DFT results

Calculations on the C_i–Ti_Si complex in 4H-SiC (4H polytype, charge -1, spin 1/2, on the quasi-cubic site of Si, about Cs symmetry, nucleus: Ti with 5 C at 1.91 to 2.09 Å, part of the defect, 1.91 Å from the atom with the most spin) with PBEsol on HSE06 geometries (remark: not checked against measurements) yield a quadrupole coupling eQVzz/h of ⁴⁷Ti of -44.4 MHz.

With PBEsol on HSE06 geometries, we obtain for Os_Ti in antiferrodistortive SrTiO3 (charge +1, spin 3/2, about C1 symmetry, nucleus: Ti with 6 O at 1.87 to 2.04 Å, 3.93 Å from the atom with the most spin, mean of 3 alike) (remark: not checked against measurements; some of the distortion may be the host's own) a quadrupole coupling eQVzz/h of ⁴⁷Ti of 10.0 MHz.

With PBEsol on HSE06 geometries, we obtain for vanadium (V, which isn't a vacancy) on Ti's site in anatase TiO2 in I41/amd (charge -1, spin 1, about C2v symmetry, nucleus: Ti with 6 O at 1.93 to 2.01 Å, 3.0 Å from the atom with the most spin, mean of 2 alike) (remark: not checked against measurements) a quadrupole coupling eQVzz/h of ⁴⁷Ti of 2.11 MHz.

Calculations on the Ti_Hf–Sn_Hf complex in m-HfO2 (charge -1, spin 1/2, about C1 symmetry, nucleus: Ti with 7 O at 2.02 to 2.28 Å, part of the defect and with the most spin) with r2SCAN on HSE06 geometries (remark: not checked against measurements) yield a quadrupole coupling eQVzz/h of ⁴⁷Ti of -57.5 MHz.

With DD-PBE0 on HSE06 geometries, we obtain for the V_Mg–Ti_Mg complex in MgO (charge -1, spin 1/2, about Cs symmetry, nucleus: Ti with 6 O at 1.95 to 2.17 Å, part of the defect and with the most spin) (remark: not checked against measurements) a quadrupole coupling eQVzz/h of ⁴⁷Ti of 37.7 MHz.

With DD-PBE0 on HSE06 geometries, we obtain for the Ti_Al–Si_Al complex in AlN (charge -1, spin 3/2, about C1 symmetry, nucleus: Ti with 4 N at 2.07 to 2.24 Å, part of the defect and with the most spin) (remark: not checked against measurements) a quadrupole coupling eQVzz/h of ⁴⁷Ti of 24.9 MHz.

Calculations on the Ti_Zr–Hf_Zr complex in m-ZrO2 (charge -2, spin 1, about C1 symmetry, nucleus: Ti with 7 O at 2.15 to 2.34 Å, part of the defect and with the most spin) with r2SCAN on HSE06 geometries (remark: not checked against measurements) yield a quadrupole coupling eQVzz/h of ⁴⁷Ti of -18.3 MHz.

Calculations on the V_Si–Ti_Hf complex in hafnon (HfSiO4) (charge -1, spin 1/2, about C2v symmetry, nucleus: Ti with 6 O at 1.75 to 2.37 Å, part of the defect, 3.43 Å from the atom with the most spin) with r2SCAN on HSE06 geometries (remark: not checked against measurements) yield a quadrupole coupling eQVzz/h of ⁴⁷Ti of -21.6 MHz.